[r²SCAN+rVV10] BaSr3Cl8 (I4/mmm): electron effective mass m* = 0.73 m_e
[DFT (r2SCAN)] monoclinic Ag₅AuF₆ (C2/m, No. 12): electron effective mass m* = 1.10 m_e
[DFT (r2SCAN)] CuNbF6 (Fm-3m): electron effective mass m* = 11.00 m_e
[r²SCAN+rVV10] rhombohedral RbS₂Y (R3̄m, No. 166): electron effective mass m* = 0.56 m_e
[DFT (r2SCAN)] cubic O₄SZn (F4̄3m, No. 216): electron effective mass m* = 0.53 m_e
[r²SCAN+rVV10] tetragonal Cd₂Hg₂MgSe₅ (I4̄m2, No. 119): electron effective mass m* = 0.08 m_e
[DFT (r2SCAN)] monoclinic NpS₆Sc₃ (P2₁/m, No. 11): electron effective mass m* = 0.78 m_e
[r²SCAN+U+rVV10] trigonal Br₆MnNaTl (P312, No. 149): electron effective mass m* = 0.28 m_e
[r²SCAN+rVV10] monoclinic I₂N₂Sr (C2/m, No. 12): electron effective mass m* = 0.84 m_e
[r²SCAN+rVV10] tetragonal AmBrO₅Te₂ (I4/mmm, No. 139): electron effective mass m* = 8.90 m_e
[r²SCAN+rVV10] triclinic Ag₂Cl₆PdSr (P1, No. 1): electron effective mass m* = 3.30 m_e
[DFT (r2SCAN)] monoclinic AgCaO₆Se₂ (C2/c, No. 15): electron effective mass m* = 15.00 m_e
[r²SCAN+U+rVV10] Tl2InVCl6 (P-1): electron effective mass m* = 4.70 m_e
[DFT (r2SCAN)] monoclinic Cu₄MnS₇Si₂ (C2, No. 5): electron effective mass m* = 7.30 m_e
[r²SCAN+rVV10] triclinic C₁₈H₁₃Cl₂N₃OS (P1̄, No. 2): electron effective mass m* = 10.00 m_e
[r²SCAN+rVV10] monoclinic AgCl₄ITl₂ (P2/m, No. 10): electron effective mass m* = 0.41 m_e
[DFT (r2SCAN)] orthorhombic F₅GaZn (Immm, No. 71): electron effective mass m* = 0.46 m_e
[r²SCAN+rVV10] triclinic C₁₆H₁₀Br₂O₃ (P1̄, No. 2): electron effective mass m* = 6.20 m_e
[DFT (r2SCAN)] rhombohedral AsOYZn (R3̄m, No. 166): electron effective mass m* = 0.76 m_e
[DFT (r2SCAN)] kotoite-type B₂Cd₃O₆: electron effective mass m* = 0.38 m_e
[r²SCAN+rVV10] In2SiF8 (C2/m): electron effective mass m* = 0.73 m_e
[r²SCAN+rVV10] orthorhombic C₆H₃ClN₂O₄ (P2₁2₁2₁, No. 19): electron effective mass m* = 5.20 m_e
[DFT (r2SCAN)] hexagonal In₂O₃ (P6₃/mmc, No. 194): electron effective mass m* = 0.19 m_e; vs experiment: In2O3 (cubic, Ia-3): electron mass = 0.3 m_e
[r²SCAN+U] triclinic Fe₉O₃₂P₈ (P1̄, No. 2): electron effective mass m* = 42.00 m_e